crystal & space group & case & method & ΔHf (EF = E_VBM + Eg/2) [eV] \\
\hline
bismuth pentafluoride & I4/m, tetragonal & Zr dopant on a Bi site, in equilibrium with the phases into which the crystal would decompose & r2SCAN+rVV10 with HSE06 band edges & 1.99 \\